When the Y–N complex (Y_Hf–N_O) in baddeleyite-type HfO2 is calculated with PBE0 (remark: the host may rearrange around N_O–Y_Hf(+2); the host may rearrange around N_O(+3)), the binding energy (positive if they attract) (N_O(+3) + Y_Hf(-1) → N_O–Y_Hf(+2)) is 1.02 eV.
We ran PBE0 on the F–Hf complex (F_i–Hf_In) in monoclinic indium gallium zinc oxide InGaZnO4 in No. 10 (chemically ordered alloy) (remark: Hf_In–F_i(+2) can rearrange into a lower defect; Hf_In–F_i can rearrange into a lower defect; F_i(+1) can rearrange into a lower defect; F_i can rearrange into a lower defect) and found that its binding energy (positive if they attract) (Hf_In(+1) + F_i(+1) → Hf_In–F_i(+2)) is 0.01 eV.
When C on Al's site next to N on O's site in α-Al2O3 in R-3c is calculated with DFT-HSE06 (remark: C_Al–N_O(-6) can rearrange into a lower defect; C_Al–N_O(-6) has rearranged away from the named sites; some electrons of C_Al–N_O(-6) may be the host's own; C_Al–N_O(-6) may not be converged; the host may rearrange around C_Al–N_O(-6); the host may rearrange around C_Al(-3)), the binding energy (positive if they attract) (C_Al(-3) + N_O(-1) + 2 e⁻ → C_Al–N_O(-6)) is -0.06 eV.
We ran DFT-HSE06 on the vacancy–B complex (v_O–B_Si) in hafnon (HfSiO4) and found that its binding energy (positive if they attract) (Fermi level at the valence band's top) is 1.35 eV, its binding energy (positive if they attract) (Fermi level at mid-gap) is 2.44 eV and its binding energy (positive if they attract) (between neutral defects) is 3.65 eV.
We ran DFT-HSE06 on Fe on Ga's site next to a vacancy of Ga in wurtzite GaN in P63mc and found that its binding energy (positive if they attract) (Fe_Ga(0) + v_Ga(+1) → Fe_Ga–v_Ga(+1)) is 0.22 eV, its binding energy (positive if they attract) (Fe_Ga(0) + v_Ga(0) → Fe_Ga–v_Ga(0)) is 0.22 eV, its binding energy (positive if they attract) (Fe_Ga(0) + v_Ga(-1) → Fe_Ga–v_Ga(-1)) is 0.21 eV, its binding energy (positive if they attract) (Fe_Ga(0) + v_Ga(-2) → Fe_Ga–v_Ga(-2)) is 0.21 eV and its binding energy (positive if they attract) (Fe_Ga(0) + v_Ga(-3) → Fe_Ga–v_Ga(-3)) is 0.24 eV.
We ran DFT-HSE06 on the F–As complex (F_O–As_Si) in α-quartz SiO2 in No. 154 and found that its binding energy (positive if they attract) (Fermi level at the valence band's top) is -1.06 eV, its binding energy (positive if they attract) (Fermi level at mid-gap) is 3.16 eV and its binding energy (positive if they attract) (Fermi level at the conduction band's bottom) is 0.58 eV.
We ran PBE0 on Cl on O's site next to N on O's site in monoclinic ZrO2 in P21/c (remark: the host may rearrange around Cl_O–N_O(+2)) and found that its binding energy (positive if they attract) (Cl_O(+1) + N_O(+1) → Cl_O–N_O(+2)) is 0.47 eV.
We ran DFT-r2SCAN on the B–Al complex (B_Si–Al_Si) in 4H-SiC in No. 186 and found that its binding energy (positive if they attract) (Al_Si(-1) + B_Si(-1) → Al_Si–B_Si(-2)) is -0.47 eV.
When the vacancy–O complex (v_Ga–O_As) in ZB GaAs is calculated with DFT-HSE06 (remark: v_Ga can rearrange into a lower defect), the binding energy (positive if they attract) (Fermi level at the valence band's top) is 1.32 eV, the binding energy (positive if they attract) (Fermi level at mid-gap) is 1.99 eV and the binding energy (positive if they attract) (between neutral defects) is 2.36 eV.
We ran DFT-r2SCAN on the Ta–F complex (Ta_Hf–F_O) in monoclinic hafnium zirconium oxide HfZrO4 in No. 7 (chemically ordered alloy) (remark: some electrons of Ta_Hf(-3) may be the host's own) and found that its binding energy (positive if they attract) (F_O(+1) + Ta_Hf(-3) → F_O–Ta_Hf(-2)) is 0.64 eV.
We ran PBE0 on the H–Mg complex (H_i–Mg_B) in c-BN and found that its binding energy (positive if they attract) (Mg_B(0) + H_i(+1) → Mg_B–H_i(+1)) is 1.20 eV, its binding energy (positive if they attract) (Mg_B(-1) + H_i(+1) → Mg_B–H_i(0)) is 1.81 eV and its binding energy (positive if they attract) (Mg_B(-1) + H_i(-1) → Mg_B–H_i(-2)) is 0.12 eV.